Simulation summary

the WCo2Ni (100) surface (space group I4/mmm) (3.6 Å thin film) was studied in r2SCAN, where its density of states within about 0.2 eV of the Fermi energy equals 1.605 states/eV per atom.